Computed values

We ran rev-vdW-DF2//r²SCAN+rVV10 on the reaction Zn-O-H* + SiH3(NiPr2) → Zn-O-SiH3* + HNiPr2 (next cycle's ligand exchange; following O-H* + ZnMe2 → O-ZnMe* + CH4 and then O-ZnMe* + H2O → O-Zn(OH)* + CH4; the grafted Zn is bonded to one O and one OH of the surface) on α-cristobalite SiO2(101) with a single-silanol density of 4.9 nm⁻² (1.63 nm² cell) (remark: not checked against measurements; the reference surface relaxed to a lower form) and found that its ΔE_ads of the pre-reaction complex (negative when bound) is -0.73 eV, its energy of the separated products relative to the separated reactants is -0.53 eV, its reaction energy ΔE from non-interacting reactants to adsorbed products, desorption not included is -0.95 eV and its volatile by-product desorption energy is 0.42 eV.